Compound; Space group; Method; Result
rhombohedral NaLa2SbO6; R-3; DFT-r2SCAN; conduction-band effective mass 0.97 m₀
tetragonal Sr5Pt3; P4/ncc; DFT-r2SCAN; cell volume per atom 30 A^3/atom
hexagonal YScRu; P-62m; DFT-r2SCAN; "Drude plasma frequency 1.29 eV; rms electron group velocity at EF 2.67 ×10⁵ m/s; ρ0λ product 82.9 ×10⁻¹⁶ Ω m²; minimum unscreened plasma frequency 1.14 eV; maximum plasma frequency 1.36 eV; ρλ product along the best axis 76.9 ×10⁻¹⁶ Ω m²"
monoclinic CaIrVO6; C2/c; DFT-r2SCAN; "V NQCC (absolute value) 4.92 MHz; position of the highest-frequency peak in the vanadium NQR spectrum 0.995 MHz"
Y2AuIn; Amm2; DFT-r2SCAN; "Y 4d orbital occupancy per atom 2.0; centroid of the occupied Y 4d PDOS (EF = 0) -1.97 eV; Au 5d orbital occupancy per atom 9.5; centroid of the occupied Au 5d PDOS (EF = 0) -4.90 eV; In 5s orbital occupancy per atom 1.2; centroid of the occupied In 5s PDOS (EF = 0) -5.81 eV"
cubic ScRuIn3; Pm-3m; DFT-r2SCAN; "Drude plasma frequency 2.96 eV; rms electron group velocity at EF 5.01 ×10⁵ m/s; ρ0λ product 30.3 ×10⁻¹⁶ Ω m²"
monoclinic BaAgB3S6; Cc; DFT-r2SCAN; bulk modulus K 26 GPa
SmRh6Ge4; P-6m2; DFT-r2SCAN; "reflectivity (450 nm) 52 %; reflectivity (550 nm) 50 %; reflectivity (633 nm) 55 %; reflectivity (650 nm) 56 %"
tetragonal RbK2CdH5; I4/mcm; DFT-r2SCAN; "K NQCC (absolute value) 2.20 MHz; position of the highest-frequency peak in the potassium NQR spectrum 1.11 MHz; EFG Vzz (Cd) -3.49 ×10²¹ V/m²; Cd-site field-gradient asymmetry parameter 0.00"
LaCu2Al; P63/mmc; DFT-r2SCAN; ρλ along the worst axis 16.6 ×10⁻¹⁶ Ω m²
cubic Rb2PbNiBr6; Fm-3m; DFT-HSE06; "computed smallest direct gap 2.81 eV; computed energy gap including spin-orbit interaction 2.53 eV"
orthorhombic Sr2AgZn3; Fmmm; DFT-r2SCAN; "Sr 4d contribution to N(EF) in states per eV per Sr atom 0.85; Ag 4d contribution to N(EF) in states per eV per Ag atom 0.037; Zn 3d contribution to N(EF) in states per eV per Zn atom 0.006"